Computed values

According to r2SCAN, Tl5VO5 [P1] has a high-frequency dielectric constant ε_∞ (r2SCAN) of 6.59.
According to r2SCAN, Zn8Si18O41(BO3)2 [P1] has a net spin moment of 0.00 μB/atom.